Calculations on La2Cu3Al in P63/mmc with GGA-PBEsol yield an electronic density of states near the Fermi level (within about 0.4 eV) of 0.521 states/eV per atom.

Calculations on the (10-11) surface of FePt3 in P63/mmc (9.7 Å film) with HSE yield a work function Φ of 4.84 eV.

With r2SCAN+SOC, we obtain for a neutral interstitial carbon atom in Ag₂GaAl₆ in C2/m (vs. pure elements, 27 atoms/cell) (remark: doubtful: it includes the strain energy of another functional's geometry) a formation energy of 1.23 eV.

Calculations on a neutral gallium antisite on the aluminum site in Mg₃GaAlN₄ in Cc (vs. pure elements, 36 atoms/cell) with AM05 (remark: doubtful: it includes the strain energy of another functional's geometry) yield a formation energy of 1.78 eV.

With HSE, we obtain for a (100)-oriented surface of Ag₈Ge in I4/mmm (slab thickness = 8.6 Å) a calculated Eg of 0.00 eV.

With HSE, we obtain for P substituting for O (site 1 of 4) in monoclinic AlNbO4 in C2/m (1 in 32) a lattice parameter a of 12.44 Å, a b of 3.756 Å, a c lattice constant of 6.467 Å, an average distance from the impurity site to the 2 nearest atoms of 2.271 Å and a relative change in volume per atom of 2.497 %.

Calculations on Ru₆Pt₄CuNiAl₄ in I4/mmm with r²SCAN yield an electronic density of states near the Fermi level (within about 0.4 eV) of 0.868 states/eV per atom and a mixing energy relative to Ru₃Pt₂NiAl₂ and Ru₃Pt₂CuAl₂ in the P4/mmm structure of -0.063 meV/atom.

Calculations on a (112̄0)-oriented surface of PdAs₂O₆ in P3̄1m (slab thickness = 9.8 Å) with r²SCAN yield a CBM depth below vacuum of 6.37 eV.